formula, space group, method, result
lead tin oxide (PbSn7O16), Fmmm, r²SCAN+rVV10, bulk modulus B_0 204 GPa
intermetallic NiIr2Sn3, P-6m2, "Meep, on r²SCAN", photomask dense-line image contrast 93.9 %; reticle-induced offset in best focus between two pitches 6.8 nm